Cs4RbCuSb2 (R-3m) was studied in r²SCAN-L, where its calculated electronic band gap equals 1.0 eV.
a Ti10Sn7(10-11) slab (P-31m, trigonal) (8.7 Å film) was studied in DFT-LDA, where its density of states within about 0.2 eV of the Fermi energy equals 1.173 states/eV per atom.